hydroxylated α-cristobalite SiO₂(101) (single silanols, 4.9 OH/nm²), band of the bend of OH bonded to Mg and Si (one mode per cell) at the reacting site after the step O-SiMe3* + MgCp2 → O-Mg(C5H5)* + Si(C5H5)Me3 (earlier: SiMe3(NMe2) binds at O-H and loses NMe2 as HNMe2), computational cell 1.6 nm² in area / r2SCAN+rVV10 (remark: not checked against measurements; the product may have lower forms) / infrared intensity (per cell, field normal to the surface): 68 km/mol